TiPtAuZn [I-4m2] | vdW-DF | V/N 17 A^3/atom
cubic HfNi4Au [#216] | r2SCAN-L | V/N 13 A^3/atom
orthorhombic Sc2Zn4AlGa3 [#21] | HSE06 hybrid DFT | V/N 17 A^3/atom
tetragonal In2PdNi [#123] | AM05 | V/N 16 A^3/atom